DFT results

compound & space group & theory & remark & result \\
\hline
KHCl₂ & No. 15 & r2SCAN+D3(BJ)-ATM & - & volume 25.9 Å³/atom \\
Gd2Ni2GeSi & P-6m2 & PET-OMat-S (machine-learned potential) & - & volume 18.9 Å³/atom \\
SrMn₂Cl₆ & No. 162 & PBEsol & - & formation energy -1.55 eV/atom \\
Pb₃HgSe₂Te₂ & No. 156 & vdW-DF3-opt1 & doubtful & hole mass (harmonic mean over directions) 0.486 m_e \\